compound	space group	case	theory	remark	first-peak true compressive stress of the perfect crystal [GPa]	compressive strain (L0 − L)/L0 at the stress peak [%]
TiSi2 (titanium disilicide)	#70	C54 (b < a < c), compression along [100] with the remaining stresses relaxed	RPBE	not checked against measurements; in r2SCAN an instability sets in before the peak	70.3	14.5
BAs (boron monoarsenide)	#216	compressed along the [111] axis, cell otherwise free to relax	RPBE	not checked against measurements	79.0	22